CeFeSi (P4/nmm): theory against experiment

Lattice constant a
- calculated, PBE: 4.044 Å
- calculated, PBEsol: 3.992 Å
- experiment: 4.062 Å (tetragonal, X-ray diffraction)

Lattice constant c
- calculated, PBEsol: 6.568 Å
- calculated, PBE: 6.688 Å
- experiment: 6.752 Å (tetragonal, X-ray diffraction)